Simulation summary

* Sb2SSeTe (space group R3m), sheet, 2 layers: LDA hole mass (harmonic mean over directions) 0.291 m_e